Calculated properties

RuI3 adsorbed on Ru/Si-terminated CsCl-type RuSi(110) was studied in RPBE//rev-vdW-DF2 (remark: the same calculation in rev-vdW-DF2 missed its lab check on binding energies), where its harmonic ΔG_ads at 200 °C, 10 Pa equals -1.83 eV, its harmonic ΔG_ads at 300 °C, 10 Pa equals -1.51 eV and its harmonic ΔG_ads at 400 °C, 10 Pa equals -1.20 eV.